{"compound": "[Hf(C₆H₄O₂)(OH)₃(H₂O)]⁻ dissolved in water", "system": "distorted octahedral, singlet, ligand bound by 2 phenolic O; ligand, in any protonation state: catecholate", "method": "ωB97M-V/SMD//B3LYP-D4 with no outer waters", "lowest Wiberg bond order from Hf to the ligand's phenolic O": 0.53, "highest Wiberg bond order from Hf to the ligand's phenolic O": 0.55, "lowest Wiberg index between hafnium and a hydroxo ligand": 0.76, "highest WBI among the Hf–OH bonds": 0.80, "Wiberg bond index between hafnium and the aqua ligand": 0.26}